First-principles data

r2SCAN meta-GGA gives an O atom (bonded to 2 In and 1 Ga; 2.32 Å from the defect) at interstitial H (charge +1; as a hydroxyl; nearest metals Ga at 2.4 Å, Zn at 2.6 Å, In at 2.7 Å, Ga at 3.2 Å and Zn at 3.3 Å) in low-density amorphous structure of InGaZnO4 at 4.75 grams per cubic centimetre (remark: not checked against measurements; a learned potential made the glass; includes a lasting rearrangement of the glass; without the cell's charged background, about 0.2 eV higher per unit of positive charge; with the core hole its sign may differ) an initial-state contribution to the O 1s binding energy shift from the average over O atoms in the defect-free film of -0.32 eV and a defect-induced initial-state shift in the O 1s binding energy of the same atom of -0.01 eV.
r2SCAN meta-GGA predicts that an O atom (bonded to 2 Ga and 1 Zn; to 3 Ga without the defect; 1.82 Å from the defect) at an O vacancy (charge +2; the missing O was bonded to 2 Ga and 1 Zn; nearest metals Zn at 1.8 Å, Ga at 2.1 Å, Ga at 2.6 Å, Zn at 3.0 Å and Ga at 3.3 Å) in amorphous Ga-Zn-O with Ga:Zn = 2:1 (remark: not checked against measurements; a learned potential made the glass; without the cell's charged background, about 0.2 eV higher per unit of positive charge; with the core hole its sign may differ) has an initial-state contribution to the O 1s binding energy shift from the average over O atoms in the defect-free film of 0.01 eV and a defect-induced initial-state shift in the O 1s binding energy of the same atom of 0.34 eV.
r2SCAN meta-GGA gives an O atom (neighbours Ga at 1.84 Å (which has 4 O), Ga at 1.89 Å (5 O), Zn at 2.02 Å (5 O)) in amorphous Ga-Zn-O with Ga:Zn = 5:1 (no defects, quench #8) (remark: not checked against measurements; a learned potential made the glass) an initial-state contribution to the O 1s binding energy shift from the average over O atoms in the defect-free film of -0.09 eV.
r2SCAN meta-GGA predicts that an O atom (bonded to 4 Zn; 3.74 Å from the defect) at interstitial H (charge -1; as a hydroxyl; nearest metals Zn at 2.5 Å, Zn at 2.5 Å, Zn at 2.6 Å, Zn at 2.6 Å and Zn at 2.9 Å) in amorphous Ga-Zn oxide (Ga:Zn = 1:5) (remark: not checked against measurements; a learned potential made the glass; it may ionize in a larger cell; metals trap two of the electrons, and in HSE06 such forms are almost never as stable as charge +1; includes a lasting rearrangement of the glass; without the cell's charged background, about 0.2 eV higher per unit of positive charge; with the core hole its sign may differ) has an initial-state contribution to the O 1s binding energy shift from the average over O atoms in the defect-free film of 0.28 eV and a defect-induced initial-state shift in the O 1s binding energy of the same atom of 0.02 eV.
r2SCAN meta-GGA gives an O atom (bonded to 2 Ga and 1 Zn; 3.44 Å from the defect) at an O vacancy (charge 0; the missing O was bonded to 2 In, 1 Ga and 1 Zn; nearest metals In at 1.8 Å, Zn at 1.9 Å, In at 2.3 Å, Zn at 3.2 Å and Ga at 3.2 Å) in amorphous In-Ga-Zn oxide (In:Ga:Zn = 1:3:2) (remark: not checked against measurements; a learned potential made the glass; includes a lasting rearrangement of the glass; with the core hole its sign may differ) an initial-state contribution to the O 1s binding energy shift from the average over O atoms in the defect-free film of 0.18 eV and a defect-induced initial-state shift in the O 1s binding energy of the same atom of -0.13 eV.
r2SCAN meta-GGA predicts that an O atom (bonded to 4 In; 2.88 Å from the defect) at an O vacancy holding one H (charge -1; as H on metal; the missing O was bonded to 3 In; nearest metals In at 1.9 Å, In at 2.0 Å, In at 2.4 Å, In at 3.0 Å and Ga at 3.5 Å) in a-In–Ga–Zn–O with cation ratio In:Ga:Zn = 3:2:1 (remark: not checked against measurements; a learned potential made the glass; metals trap two of the electrons, and in HSE06 such forms are almost never as stable as charge +1; without the cell's charged background, about 0.2 eV higher per unit of positive charge; with the core hole its sign may differ) has an initial-state contribution to the O 1s binding energy shift from the average over O atoms in the defect-free film of 0.33 eV and a defect-induced initial-state shift in the O 1s binding energy of the same atom of 0.05 eV.
r2SCAN meta-GGA predicts that an O atom (of a hydroxyl; neighbours Ga at 1.89 Å (which has 4 O), In at 2.33 Å (6 O), In at 2.35 Å (6 O); H at 1.003 Å; 1.0 Å from the defect) at interstitial H (charge +1; as a hydroxyl; nearest metals Ga at 2.3 Å, In at 2.4 Å, Ga at 2.6 Å, In at 3.0 Å and In at 3.4 Å) in amorphous In-Ga-O with In:Ga = 2:1 (remark: not checked against measurements; a learned potential made the glass; without the cell's charged background, about 0.2 eV higher per unit of positive charge; with the core hole its sign may differ) has an initial-state contribution to the O 1s binding energy shift from the average over O atoms in the defect-free film of 0.82 eV and a defect-induced initial-state shift in the O 1s binding energy of the same atom of 1.17 eV.
r2SCAN meta-GGA predicts that an O atom (bonded to 2 In and 2 Zn; 1.72 Å from the defect) at an O vacancy (charge +2; the missing O was bonded to 3 In and 1 Zn; nearest metals Zn at 1.3 Å, In at 2.3 Å, In at 2.4 Å, In at 2.9 Å and Zn at 3.2 Å) in amorphous In-Zn oxide (In:Zn = 5:1) (remark: not checked against measurements; a learned potential made the glass; includes a lasting rearrangement of the glass; without the cell's charged background, about 0.2 eV higher per unit of positive charge; with the core hole its sign may differ) has an initial-state contribution to the O 1s binding energy shift from the average over O atoms in the defect-free film of 0.42 eV and a defect-induced initial-state shift in the O 1s binding energy of the same atom of 0.13 eV.
r2SCAN meta-GGA gives an O atom (bonded to 1 In, 1 Ga and 1 Zn; 2.98 Å from the defect) at an O vacancy holding one H (charge +1; as H on metal; the missing O was bonded to 1 Ga and 3 Zn; nearest metals Ga at 1.7 Å, Zn at 2.0 Å, Zn at 2.1 Å, Zn at 2.6 Å and Zn at 3.4 Å) in amorphous In-Ga-Zn oxide (In:Ga:Zn = 1:3:6) (remark: not checked against measurements; a learned potential made the glass; without the cell's charged background, about 0.2 eV higher per unit of positive charge; with the core hole its sign may differ) an initial-state contribution to the O 1s binding energy shift from the average over O atoms in the defect-free film of -0.16 eV and a defect-induced initial-state shift in the O 1s binding energy of the same atom of -0.11 eV.
r2SCAN meta-GGA gives an O atom (bonded to 3 In; 2.96 Å from the defect) at an O vacancy with one H 3.6 Å away (charge -1; as H on metal; the missing O was bonded to 3 In and 1 Ga; the metals nearest to the vacant site are Ga at 1.3 Å, In at 1.7 Å, In at 2.6 Å, In at 2.6 Å and In at 3.7 Å) in amorphous In-Ga-O with In:Ga = 3:1 (remark: not checked against measurements; a learned potential made the glass; metals trap two of the electrons, and in HSE06 such forms are almost never as stable as charge +1; without the cell's charged background, about 0.2 eV higher per unit of positive charge; with the core hole its sign may differ) an initial-state contribution to the O 1s binding energy shift from the average over O atoms in the defect-free film of -0.01 eV and a defect-induced initial-state shift in the O 1s binding energy of the same atom of -0.08 eV.
r2SCAN meta-GGA predicts that an O atom (bonded to 1 In and 3 Zn; 3.73 Å from the defect) at interstitial H (charge -1; as a hydroxyl; nearest metals In at 2.6 Å, Zn at 2.6 Å, In at 2.6 Å, In at 2.9 Å and Zn at 2.9 Å) in amorphous In-Zn-O with In:Zn = 1:1 (remark: not checked against measurements; a learned potential made the glass; metals trap two of the electrons, and in HSE06 such forms are almost never as stable as charge +1; includes a lasting rearrangement of the glass; without the cell's charged background, about 0.2 eV higher per unit of positive charge; with the core hole its sign may differ) has an initial-state contribution to the O 1s binding energy shift from the average over O atoms in the defect-free film of -0.08 eV and a defect-induced initial-state shift in the O 1s binding energy of the same atom of 0.07 eV.
r2SCAN meta-GGA gives an O atom (bonded to 2 In and 2 Zn; 3.59 Å from the defect) at an O vacancy holding one H (charge +1; as H on metal; the missing O was bonded to 3 In and 1 Zn; nearest metals In at 1.8 Å, Zn at 2.0 Å, In at 2.2 Å, Ga at 3.5 Å and Zn at 3.7 Å) in amorphous In-Ga-Zn oxide (In:Ga:Zn = 2:1:2) (remark: not checked against measurements; a learned potential made the glass; includes a lasting rearrangement of the glass; without the cell's charged background, about 0.2 eV higher per unit of positive charge; with the core hole its sign may differ) an initial-state contribution to the O 1s binding energy shift from the average over O atoms in the defect-free film of 0.12 eV and a defect-induced initial-state shift in the O 1s binding energy of the same atom of -0.11 eV.
r2SCAN meta-GGA predicts that an O atom (bonded to 2 In and 1 Ga; to 3 In and 1 Ga without the defect; 3.55 Å from the defect) at interstitial H (charge +1; as a hydroxyl; nearest metals Ga at 2.4 Å, In at 2.6 Å, In at 2.8 Å, In at 2.9 Å and Zn at 3.2 Å) in a-In–Ga–Zn–O with cation ratio In:Ga:Zn = 10:1:1 (remark: not checked against measurements; a learned potential made the glass; includes a lasting rearrangement of the glass; without the cell's charged background, about 0.2 eV higher per unit of positive charge; with the core hole its sign may differ) has an initial-state contribution to the O 1s binding energy shift from the average over O atoms in the defect-free film of -0.18 eV and a defect-induced initial-state shift in the O 1s binding energy of the same atom of -0.12 eV.
r2SCAN meta-GGA gives an O atom (bonded to 3 Ga; to 3 Ga and 1 Zn without the defect; 2.23 Å from the defect) at an O vacancy (charge 0; the missing O was bonded to 3 In and 1 Ga; nearest metals In at 1.7 Å, In at 2.3 Å, Ga at 2.5 Å, Ga at 2.8 Å and In at 2.8 Å) in a-In–Ga–Zn–O with cation ratio In:Ga:Zn = 2:3:1 (remark: not checked against measurements; a learned potential made the glass; with the core hole its sign may differ) an initial-state contribution to the O 1s binding energy shift from the average over O atoms in the defect-free film of 0.75 eV and a defect-induced initial-state shift in the O 1s binding energy of the same atom of 0.43 eV.
r2SCAN meta-GGA gives an O atom (neighbours In at 2.04 Å (which has 4 O), In at 2.10 Å (5 O), In at 2.34 Å (5 O), In at 2.47 Å (6 O); 2.39 Å from the defect) at an O vacancy (charge +2; the missing O was bonded to 3 In and 1 Zn; nearest metals In at 2.3 Å, In at 2.3 Å, In at 2.6 Å, Zn at 2.7 Å and In at 3.3 Å) in amorphous In-Zn-O with In:Zn = 2:1 (remark: not checked against measurements; a learned potential made the glass; includes a lasting rearrangement of the glass; without the cell's charged background, about 0.2 eV higher per unit of positive charge; with the core hole its sign may differ) an initial-state contribution to the O 1s binding energy shift from the average over O atoms in the defect-free film of 0.45 eV and a defect-induced initial-state shift in the O 1s binding energy of the same atom of 0.54 eV.
r2SCAN meta-GGA predicts that an O atom (bonded to 2 In and 2 Ga; 3.06 Å from the defect) at an O vacancy with one H 3.3 Å away (charge -1; as H on metal; the missing O was bonded to 1 In and 2 Ga; the metals nearest to the vacant site are In at 1.5 Å, Ga at 1.7 Å, Ga at 2.7 Å, Ga at 3.5 Å and In at 3.7 Å) in amorphous In-Ga-O with In:Ga = 1:1 (remark: not checked against measurements; a learned potential made the glass; metals trap two of the electrons, and in HSE06 such forms are almost never as stable as charge +1; without the cell's charged background, about 0.2 eV higher per unit of positive charge; with the core hole its sign may differ) has an initial-state contribution to the O 1s binding energy shift from the average over O atoms in the defect-free film of 0.28 eV and a defect-induced initial-state shift in the O 1s binding energy of the same atom of -0.20 eV.
r2SCAN meta-GGA predicts that an O atom (bonded to 2 In and 1 Ga; to 3 In and 1 Ga without the defect; 3.73 Å from the defect) at interstitial H (charge -1; as a hydroxyl; nearest metals Ga at 2.3 Å, In at 2.5 Å, In at 2.5 Å, In at 2.8 Å and Ga at 3.1 Å) in amorphous In-Ga-O with In:Ga = 1:2 (remark: not checked against measurements; a learned potential made the glass; metals trap two of the electrons, and in HSE06 such forms are almost never as stable as charge +1; includes a lasting rearrangement of the glass; without the cell's charged background, about 0.2 eV higher per unit of positive charge; with the core hole its sign may differ) has an initial-state contribution to the O 1s binding energy shift from the average over O atoms in the defect-free film of -0.19 eV and a defect-induced initial-state shift in the O 1s binding energy of the same atom of 0.13 eV.
r2SCAN meta-GGA gives an O atom (bonded to 3 Ga; 2.77 Å from the defect) at an O vacancy holding one H (charge +1; as H on metal; the missing O was bonded to 1 Ga and 3 Zn; nearest metals Ga at 1.8 Å, Zn at 2.3 Å, Zn at 2.4 Å, Zn at 2.5 Å and Zn at 3.6 Å) in amorphous Ga-Zn-O with Ga:Zn = 1:2 (remark: not checked against measurements; a learned potential made the glass; without the cell's charged background, about 0.2 eV higher per unit of positive charge; with the core hole its sign may differ) an initial-state contribution to the O 1s binding energy shift from the average over O atoms in the defect-free film of 0.78 eV and a defect-induced initial-state shift in the O 1s binding energy of the same atom of -0.09 eV.
r2SCAN meta-GGA gives an O atom (bonded to 4 Zn; 4.00 Å from the defect) at interstitial H (charge +1; as a hydroxyl; nearest metals Zn at 2.3 Å, Zn at 2.4 Å, In at 2.7 Å, Zn at 2.9 Å and Zn at 3.2 Å) in amorphous In-Zn-O with In:Zn = 1:3 (remark: not checked against measurements; a learned potential made the glass; includes a lasting rearrangement of the glass; without the cell's charged background, about 0.2 eV higher per unit of positive charge; with the core hole its sign may differ) an initial-state contribution to the O 1s binding energy shift from the average over O atoms in the defect-free film of -0.09 eV and a defect-induced initial-state shift in the O 1s binding energy of the same atom of 0.06 eV.
r2SCAN meta-GGA predicts that an O atom (of a hydroxyl; neighbours Ga at 2.12 Å (which has 5 O), In at 2.19 Å (6 O), In at 2.29 Å (6 O); H at 0.986 Å; 0.99 Å from the defect) at interstitial H (charge +1; as a hydroxyl; nearest metals Ga at 2.7 Å, Ga at 2.7 Å, In at 2.8 Å, In at 2.8 Å and In at 3.0 Å) in a-In–Ga–Zn–O with cation ratio In:Ga:Zn = 4:1:1 (remark: not checked against measurements; a learned potential made the glass; without the cell's charged background, about 0.2 eV higher per unit of positive charge; with the core hole its sign may differ) has an initial-state contribution to the O 1s binding energy shift from the average over O atoms in the defect-free film of 0.47 eV and a defect-induced initial-state shift in the O 1s binding energy of the same atom of 0.74 eV.
r2SCAN meta-GGA predicts that an O atom (bonded to 3 Ga; 3.79 Å from the defect) at an O vacancy (charge +2; the missing O was bonded to 3 Ga; nearest metals Ga at 2.1 Å, Ga at 2.4 Å, Ga at 3.0 Å, Ga at 3.1 Å and Ga at 3.6 Å) in amorphous In-Ga-O with In:Ga = 1:5 (remark: not checked against measurements; a learned potential made the glass; includes a lasting rearrangement of the glass; without the cell's charged background, about 0.2 eV higher per unit of positive charge; with the core hole its sign may differ) has an initial-state contribution to the O 1s binding energy shift from the average over O atoms in the defect-free film of -0.36 eV and a defect-induced initial-state shift in the O 1s binding energy of the same atom of -0.41 eV.
r2SCAN meta-GGA gives an O atom (bonded to 1 Ga and 2 Zn; 1.79 Å from the defect) at interstitial H (charge -1; as a hydroxyl; nearest metals Zn at 2.4 Å, Ga at 2.4 Å, Zn at 2.4 Å, Zn at 2.7 Å and Ga at 3.1 Å) in a-In–Ga–Zn–O with cation ratio In:Ga:Zn = 2:1:3 (remark: not checked against measurements; a learned potential made the glass; it may ionize in a larger cell; metals trap two of the electrons, and in HSE06 such forms are almost never as stable as charge +1; without the cell's charged background, about 0.2 eV higher per unit of positive charge; with the core hole its sign may differ) an initial-state contribution to the O 1s binding energy shift from the average over O atoms in the defect-free film of 0.45 eV and a defect-induced initial-state shift in the O 1s binding energy of the same atom of 0.61 eV.
r2SCAN meta-GGA gives an O atom (bonded to 2 Ga and 1 Zn; 3.20 Å from the defect) at an O vacancy holding one H (charge +1; as H on metal; the missing O was bonded to 1 In, 1 Ga and 1 Zn; nearest metals Zn at 2.0 Å, Ga at 2.0 Å, In at 2.9 Å, Ga at 3.1 Å and Ga at 3.2 Å) in amorphous In-Ga-Zn oxide (In:Ga:Zn = 1:2:1) (remark: not checked against measurements; a learned potential made the glass; without the cell's charged background, about 0.2 eV higher per unit of positive charge; with the core hole its sign may differ) an initial-state contribution to the O 1s binding energy shift from the average over O atoms in the defect-free film of 0.40 eV and a defect-induced initial-state shift in the O 1s binding energy of the same atom of 0.26 eV.
r2SCAN meta-GGA gives an O atom (bonded to 4 Zn; 2.73 Å from the defect) at an O vacancy holding two H (charge 0; as two H on metals; the missing O was bonded to 4 Zn; nearest metals Zn at 1.9 Å, Zn at 1.9 Å, Zn at 2.3 Å, Zn at 2.4 Å and Zn at 3.1 Å) in amorphous In-Zn oxide (In:Zn = 1:5) (remark: not checked against measurements; a learned potential made the glass; with the core hole its sign may differ) an initial-state contribution to the O 1s binding energy shift from the average over O atoms in the defect-free film of -0.09 eV and a defect-induced initial-state shift in the O 1s binding energy of the same atom of 0.10 eV.